DFT results

PET-OMat-S (machine-learned potential) run on triclinic TaV5Nb [No. 2] finished: volume = 15.0 Å^3/atom
rev-vdW-DF2 run on trigonal SnTaMoS6 [No. 156] finished: volume = 19.8 Å^3/atom